We ran r²SCAN on a learned potential's paths on B migration by the interstitial mechanism in Nb2B3 [Cmcm] (path: the easiest) and found that its migration energy is 1.68 eV.